wurtzite gallium(III) nitride, Cu at the Ga position (Cu_Ga), total spin moment of 3 μB in the +1 charge state and 2 μB in the 0 charge state
functional: HSE06 + one-dimensional multiphonon theory
remark: such values missed their lab check badly, and real capture can be far faster
direct multiphonon-emission cross section for valence-band hole capture at 300 K, q = 0: 1e-14 cm²
direct multiphonon-emission cross section for valence-band hole capture at 450 K, q = 0: 7.5e-15 cm²
hole trapping coefficient at 300 K via direct multiphonon emission, trap charge state 0 prior to capture: 1e-07 cm³/s
activation energy of the hole capture cross section near 300 K for charge state 0: -0.02 eV